Calculated properties

Within r²SCAN, monoclinic Mg$_{2}$ZrPd$_{8}$ (C2/m) is found to have an interband ε2 (0.5 eV) of 64, an interband ε2 (0.75 eV) of 44, an interband ε2 (1 eV) of 40, an interband ε2 (1.25 eV) of 35, an interband ε2 (1.5 eV) of 28 and an interband ε2 (2 eV) of 23.
Within r²SCAN, ThRuGa2 (P21/m) is found to have an interband ε2 (3 eV) of 18 and an interband ε2 (5 eV) of 12.